DFT results

Crystal, Space group, Case, Functional, Density of states within about 0.2 eV of the Fermi energy [states/eV per atom]
CrWTa₄, P4/mmm, "(110)-oriented surface, film 6.7 angstroms in thickness", r²SCAN, 1.149
AlTi₂, P6̄2m, "(101̄0)-oriented surface, film 8.7 angstroms in thickness", SG4, 0.939